{"formula": "Sr2CdFeO4", "sg": "I4/mmm, No. 139", "xc": "PET-OMat-S (machine-learned potential)", "bulk modulus K [GPa]": 83}
{"formula": "CoVS2Br2", "case": "2D slab, +0.75% equibiaxial in-plane strain", "xc": "LDA", "remark": "doubtful", "electron work function [eV]": 5.18}
{"formula": "NbV", "sg": "Cmmm, No. 65", "case": "(010) biaxial strain, ε = +1.2%", "xc": "MACE-MPA-0 (machine-learned potential)", "remark": "without LO-TO splitting", "top zone-centre optical mode [cm^-1]": 183}
{"formula": "SnSiC2", "sg": "P-4m2, No. 115", "case": "(100) biaxial strain, ε = +1%", "xc": "PBEsol", "static relative permittivity": 12.5}